At the r2SCAN meta-GGA level, Hf<sub>3</sub>GeC in Cmcm shows an electrons per atom (filled shells, C 2p) of 3.3 and a band centre from the Fermi level (filled shells, C 2p) of -3.47 eV.
According to r2SCAN meta-GGA, UPtAl in P-62m has an electrons per atom (filled shells, U 6d) of 2.8, a band centre from the Fermi level (filled shells, U 6d) of -3.09 eV, an electrons per atom (filled shells, U 5f) of 2.9, a band centre from the Fermi level (filled shells, U 5f) of -0.78 eV, an electrons per atom (filled shells, Pt 5d) of 8.7 and a band centre from the Fermi level (filled shells, Pt 5d) of -4.31 eV.
At the r2SCAN meta-GGA level, UAu<sub>2</sub>Al in Pnma shows an electrons per atom (filled shells, U 6d) of 2.7, a band centre from the Fermi level (filled shells, U 6d) of -2.94 eV, an electrons per atom (filled shells, U 5f) of 3.0, a band centre from the Fermi level (filled shells, U 5f) of -0.53 eV, an electrons per atom (filled shells, Au 5d) of 9.5 and a band centre from the Fermi level (filled shells, Au 5d) of -5.25 eV.
At the r2SCAN meta-GGA level, Ba2Au4Ge5 in Fmmm shows an electrons per atom (filled shells, Ge 4p) of 3.0 and a band centre from the Fermi level (filled shells, Ge 4p) of -3.12 eV.
According to r2SCAN meta-GGA, Ti<sub>11</sub>Ir<sub>4</sub>Ga<sub>9</sub> in Cmmm has an electrons per atom (filled shells, Ga 4p) of 2.5 and a band centre from the Fermi level (filled shells, Ga 4p) of -3.33 eV.
According to r2SCAN meta-GGA, Ti6P2N in C2/m has an electrons per atom (filled shells, Ti 3d) of 2.9, a band centre from the Fermi level (filled shells, Ti 3d) of -1.86 eV, an electrons per atom (filled shells, P 3p) of 3.8, a band centre from the Fermi level (filled shells, P 3p) of -4.37 eV, an electrons per atom (filled shells, N 2p) of 4.1 and a band centre from the Fermi level (filled shells, N 2p) of -5.22 eV.
At the r2SCAN meta-GGA level, Mg<sub>4</sub>B<sub>6</sub>O<sub>13</sub> in I-43m shows an electrons per atom (filled shells, B 2p) of 1.1, a band centre from the valence band top (filled shells, B 2p) of -5.38 eV, an electrons per atom (filled shells, O 2p) of 5.1 and a band centre from the valence band top (filled shells, O 2p) of -2.74 eV.
At the r2SCAN+rVV10 level, Cs2PtBr3Cl in Amm2 shows an electrons per atom (filled shells, Cs 5p) of 6.0, a band centre from the valence band top (filled shells, Cs 5p) of -7.20 eV, an electrons per atom (filled shells, Pt 5d) of 8.7, a band centre from the valence band top (filled shells, Pt 5d) of -1.45 eV, an electrons per atom (filled shells, Br 4p) of 5.5 and a band centre from the valence band top (filled shells, Br 4p) of -2.14 eV.
At the r2SCAN meta-GGA level, Prussian blue analogue CdPd(CN)<sub>6</sub> shows an electrons per atom (filled shells, N 2p) of 3.6 and a band centre from the valence band top (filled shells, N 2p) of -1.41 eV.
According to r2SCAN+rVV10, Ba₂AsBr in R3̄m has an electrons per atom (filled shells, Br 4p) of 5.8 and a band centre from the valence band top (filled shells, Br 4p) of -4.19 eV.
At the r2SCAN meta-GGA level, SrLaIrO<sub>6</sub> in P-31c shows an electrons per atom (filled shells, O 2p) of 4.8 and a band centre from the Fermi level (filled shells, O 2p) of -2.71 eV.
At the r2SCAN meta-GGA level, Mg<sub>8</sub>PdSn<sub>2</sub> in Immm shows an electrons per atom (filled shells, Pd 4d) of 9.7, a band centre from the Fermi level (filled shells, Pd 4d) of -3.47 eV, an electrons per atom (filled shells, Sn 5s) of 1.8, a band centre from the Fermi level (filled shells, Sn 5s) of -7.72 eV, an electrons per atom (filled shells, Sn 5p) of 4.4 and a band centre from the Fermi level (filled shells, Sn 5p) of -2.89 eV.